P21/c monoclinic phase of Hf₀.₅Zr₀.₅O₂ with Mg dopants at 6.25% of cation sites and charge-neutralizing O vacancies at 3.12% of sites, clamped to the polar phase's (111) plane at 0% biaxial strain, in its own lowest orientation, one quasi-random Hf15Zr15Mg2O62 cell by DFT (r2SCAN) (remark: not checked against measurements; the monoclinic phase is strongly distorted) => mean static permittivity (at fixed strain) 25.6, static permittivity normal to the film (at fixed strain, with its long axis at about 55° to the film's normal, its twofold axis at about 55° to the film's normal and the normal within its acute angle) 22.4, mean optical permittivity 4.57, lowest principal static permittivity (at fixed strain) 16.8, middle principal static permittivity (at fixed strain) 23.6, highest principal static permittivity (at fixed strain) 36.3
amorphous 5:1:3 indium-gallium-zinc oxide, O atom (bonded to 3 In and 1 Zn; 2.55 Å from the defect) at an O vacancy holding two H (charge +2; as one H on metal and a hydroxyl; the missing O was bonded to 3 In and 1 Zn; nearest metals In at 2.0 Å, In at 2.5 Å, In at 2.6 Å, Zn at 2.6 Å and In at 3.6 Å) by DFT (r2SCAN) (remark: not checked against measurements; a learned potential made the glass; without the cell's charged background, about 0.2 eV higher per unit of positive charge; with the core hole its sign may differ) => initial-state O 1s binding-energy shift (relative to its element's mean in the defect-free film) 0.33 eV, initial-state O 1s binding-energy shift (relative to the same atom without the defect) 0.39 eV
Li₂CuAs [P6₃/mmc], r2SCAN structure by HSE06 + Boltzmann transport with a constant relaxation time (remark: the same calculation in r2SCAN missed its lab check on Hall coefficients for a constant mean free path; so anisotropic that a polycrystal's value can lie far from the mean) => ordinary weak-field Hall coefficient at 295 K (negative if electron-like) (field along a) -134 ×10⁻¹⁰ m³/C, ordinary weak-field Hall coefficient at 295 K (negative if electron-like) (field along c) -8.71 ×10⁻¹⁰ m³/C, ordinary weak-field Hall coefficient at 295 K (negative if electron-like) (averaged over directions) -92.0 ×10⁻¹⁰ m³/C
Mn(OH) + O channel of gas-phase MnO(OH) dissociation by CCSD(T)//ωB97X-D3(BJ) (remark: not checked against measurements) => bond dissociation energy at 0 K 4.09 eV
amorphous InGaZnO4 of low density (4.75 g/cm³), In atom (neighbours O at 2.07, 2.08, 2.09, 2.26 and 2.49 Å; nearest metal Ga at 3.21 Å; 2.81 Å from the defect) at interstitial H (charge +1; as a hydroxyl; nearest metals In at 2.7 Å, In at 2.8 Å, Zn at 2.9 Å, In at 3.2 Å and In at 3.6 Å) by DFT (r2SCAN) (remark: not checked against measurements; a learned potential made the glass; includes a lasting rearrangement of the glass; without the cell's charged background, about 0.2 eV higher per unit of positive charge; with the core hole its sign may differ) => initial-state In 1s binding-energy shift (relative to its element's mean in the defect-free film) 0.51 eV, initial-state In 1s binding-energy shift (relative to the same atom without the defect) 0.53 eV
borophosphosilicate glass with a 3:2:14 molar ratio of boron to phosphorus to silicon (model composition Si₂₈B₆P₄O₇₅), reaction B-O + NH3 → B-NH2 + H-O of one molecule with one B-O bond, at one 1.36 Å bond picked as typical, with the attacked B bonded to 3 O, and the leaving O to 1 B and 1 Si at an angle of 127° to the bond by rev-vdW-DF2 on r2SCAN+rVV10 geometries (remark: not checked against measurements; the glass is a bond-switching model) => energy of the molecule beside the bond before it reacts (relative to the free gas and the empty glass) -0.74 eV
wurtzite ZnO (101̄0) slab model (space group P63mc, 6 cation layers, no substrate), 2×1 cell, with 1 × (O replaced by 2 F) on each face per 34 Å² cell by r2SCAN+rVV10 (remark: not checked against measurements) => effective coordination number in cation layer 1 (counted from the surface, mean of both faces) 3.9, effective coordination number in cation layer 2 (counted from the surface, mean of both faces) 4.0, effective coordination number in cation layer 3 (counted from the surface, mean of both faces) 4.0
gas-phase reaction AlH2(dmap) → AlH(dmap) + H, dmap: 1-dimethylamino-2-propoxide by ωB97M-V//PBE0-D3(BJ) (remark: not checked against measurements) => reaction enthalpy at 298 K 381.5 kJ/mol